According to rev-vdW-DF2, the conversion of adsorbed HCOOH and adsorbed oxygen into adsorbed HCOO and adsorbed OH on Ru(10-11) (remark: not checked against measurements) has a reaction energy (each species adsorbed separately) of -0.45 eV.
According to r²SCAN, polar Pca2₁ Hf0.5Zr0.5O2 with anion-site N at 3.12% and charge-compensating O vacancies at 1.56% of the O sites (σ = 0, one Hf16Zr16O61N2 SQS supercell, coherent polarization reversal with polar/spacer layer exchange) (remark: not checked against measurements) has a switching barrier of 63.5 meV per formula unit, an energy of the reversed state relative to the start, with the dopants left in place of 33.6 meV per formula unit and a spontaneous polarization (half the charge switched along c) of 49.6 μC/cm².
At the transition-state theory on rev-vdW-DF2//r2SCAN+rVV10 (no better than guessing on published processes) level, the initial uptake of WCl5 after the inhibitor acetylacetone (enol) (100 Pa; a full layer wherever it stays) on bare W(110) versus amorphous SiO2 with 4.1 OH per nm² (precursor at 10 Pa) (remark: this method missed its lab check on sticking probabilities; first steps on ideal surfaces, not a film's selectivity; one patch of a glass that a learned potential made; the limits are for a further step that takes 1 s or no time; the slab has a lower form; this approach missed its lab check on selectivity; uptake on W(110) is rough) shows a lower limit of log10 of the uptake rate on W(110) over that on SiO2 (250 °C) of -11.1, a lower limit of log10 of the uptake rate on W(110) over that on SiO2 (400 °C) of -11.7, a lower limit of log10 of the uptake rate on W(110) over that on SiO2 (550 °C) of -12.0, a upper limit of log10 of the uptake rate on W(110) over that on SiO2 (250 °C) of -8.5, a upper limit of log10 of the uptake rate on W(110) over that on SiO2 (400 °C) of -6.6 and a upper limit of log10 of the uptake rate on W(110) over that on SiO2 (550 °C) of -5.4.
At the r2SCAN+rVV10 level, a free-standing (110) film of 12 cation layers cut from rock salt (Fm-3m) GaN (bare) (remark: this method missed its lab check; it may have no barrier to the lower form; only metastable) shows a change from the bulk in the spacing between cation layers 1 and 2 (counted from the surface, mean of both faces) of -2.8 %, a change from the bulk in the spacing between cation layers 2 and 3 (counted from the surface, mean of both faces) of 23.1 %, a change from the bulk in the spacing between cation layers 3 and 4 (counted from the surface, mean of both faces) of -10.1 %, a change from the bulk in the spacing between cation layers 4 and 5 (counted from the surface, mean of both faces) of 5.7 %, a change from the bulk in the spacing between cation layers 5 and 6 (counted from the surface, mean of both faces) of -3.6 % and a change from the bulk in the spacing between cation layers 6 and 7 (counted from the surface, mean of both faces) of 2.7 %.
At the RPBE-D3//r2SCAN+rVV10 level, NH3 adsorbed on bare GaAs(110) (coverage 0.74 per nm², intact) (remark: the same calculation in r2SCAN+rVV10 missed its lab check) shows an adsorption energy (negative if bound) of -1.07 eV.
At the r2SCAN+rVV10 level, titanium interstitial embedded in the layer of an unsupported 1T-PtSe2 monolayer (remark: not checked against measurements) shows a formation energy when neutral (from hcp Ti) of -0.83 eV.
According to PBEsol ΔSCF on r2SCAN+rVV10 geometries, a surface Cl atom (bonded to Hf of the adsorbate; 2.1 Å above the adsorbate-free surface's top heavy atom) beside reacted HfF4 (turned into ClF4Hf (with Cl from the slab, on Si)) on Si(100)-(2×1):Cl with Cl–Si–Si–Cl dimers (coverage 0.85 × 10¹⁴ cm⁻²) (remark: its lab check passed, but had no case like this; other products may be lower) has a core-level Cl 2p3/2 binding energy (from the vacuum level of the adsorbate-free surface, calibrated to one measured line) of 204.15 eV.
According to GGA-PBEsol, the Ir2Si-terminated MnP-type IrSi(101) / 7.3 Cl atoms per nm² / Ir2Si-terminated MnP-type IrSi(101) junction (layers from bottom to top, close-packed rows in parallel, the two leads related by a twin) (remark: the same calculation in r2SCAN missed its lab check; an idealized interface; the parted faces rebuild) has a work of separation (at the weakest cut) of 0.70 J/m².
At the PBEsol on rescaled r2SCAN geometries level, an unsupported Ø 0.56 nm nanowire with [111] axial orientation, made of rhodium (Rh) (#225) (12-atom repeat unit, axial transport at 300 K) (remark: not checked against measurements; a lower magnetic state may have been missed) shows a ballistic conductance (Fermi level shifted by -0.2 eV) of 3.44 G₀, a ballistic conductance (Fermi level shifted by -0.1 eV) of 3.85 G₀, a ballistic conductance (Fermi level shifted by +0.1 eV) of 3.01 G₀ and a ballistic conductance (Fermi level shifted by +0.2 eV) of 3.74 G₀.
According to DD-RSH-CAM, germanium-site yttrium (Y_Ge) in zinc blende GeSi (remark: not converged with the cell's size; a charge may not be stable; this method missed its lab check on levels) has an emission width at 300 K (electron capture at charge 0) of 0.27 eV.
At the transition-state theory on optB88-vdW//r2SCAN+rVV10 level, the reaction Ru(C6H6)(chd) → Ru(C6H6)* + chd (Ru(C6H6)(chd) = (benzene)(1,3-cyclohexadiene)ruthenium) on native oxide of tungsten, modeled as amorphous WO3 with 4.1 OH per nm² (1.46 nm² surface unit cell, gas-phase pressure of 10 Pa) (remark: r2SCAN+rVV10 missed its lab check on sticking probabilities; a lower path may exist; from a constrained structure, not a true saddle; its electronic state is in doubt; may be too low, as electrons probably enter the slab's coarsely sampled conduction band; one patch of a glass that a learned potential made; with estimated vibrations) shows a Arrhenius activation energy of the reaction from the adsorbed state (250 °C) of 1.49 eV, a log10 of the rate constant of the reaction from the adsorbed state in s⁻¹ (250 °C) of -1.6 and a log10 of the reaction probability per collision (250 °C) of -9.9.
According to HSE06 + Boltzmann transport with a constant mean free path, intermetallic Hf2Ni2Sn (#136) (r2SCAN lattice parameters and atomic positions) (remark: not checked against measurements) has a transverse orbital magnetoresistance Δρ/ρ (averaged over three axes, with field times mean free path at 100 T nm) of 2.2 %, a transverse orbital magnetoresistance Δρ/ρ (averaged over three axes, with field times mean free path at 1000 T nm) of 61 %, a longitudinal orbital magnetoresistance Δρ/ρ (averaged over three axes, with field times mean free path at 100 T nm) of 0.78 % and a longitudinal orbital magnetoresistance Δρ/ρ (averaged over three axes, with field times mean free path at 1000 T nm) of 16 %.
According to detailed balance with unit sticking on optB88-vdW//rev-vdW-DF2, adsorbed SiCl3N(CH3)2 on Si-terminated Mo5Si3(110) (remark: the same calculation in rev-vdW-DF2 missed its lab check on binding energies) has a log10 of the desorption rate constant in s⁻¹ (200 °C) of 10.4, a log10 of the desorption rate constant in s⁻¹ (300 °C) of 11.6 and a log10 of the desorption rate constant in s⁻¹ (400 °C) of 12.4.
At the r²SCAN level, a Zn atom (bonded to 4 O; 3.87 Å from the defect) at interstitial H (charge -1; as a hydroxyl; nearest metals Zn at 2.4 Å, In at 2.4 Å, In at 2.8 Å, Zn at 3.0 Å and In at 3.0 Å) in amorphous In-Zn oxide (In:Zn = 1:2) (remark: not checked against measurements; a learned potential made the glass; it may ionize in a larger cell; metals trap two of the electrons, and in HSE06 such forms are almost never as stable as charge +1; without the cell's charged background, about 0.2 eV higher per unit of positive charge; with the core hole its sign may differ) shows an initial-state Zn 1s binding-energy shift (relative to its element's mean in the defect-free film) of 0.08 eV and an initial-state Zn 1s binding-energy shift (relative to the same atom without the defect) of 0.05 eV.
According to HISS, a substitutional nickel dopant (Ni_C) in carbon (C) (#227) (total spin moment of 2 μB in the 0 charge state and 3 μB in the -1 charge state) (remark: the spin is unsure; this method missed its lab check) has a transition level above valence band (0/-1) of 2.79 eV and a transition level below conduction band (0/-1) of 3.23 eV. Experimentally, C (diamond, Fd-3m) has a defect level above the valence band of 3 eV (for Ni, substitutional Ni, 0/- transition (acceptor), photo-EPR).
According to HSE06 ΔSCF on r2SCAN geometries, Zr on Si's site next to interstitial H in alpha-quartz SiO2 (P3221) (charge +1, atom: Zr with 4 O at 1.91 to 2.13 Å, part of the defect) (remark: such values missed their lab check, which had only other elements) has a core-level Zr 3d binding-energy shift (relative to Zr on Si's site at charge 0) of 1.63 eV.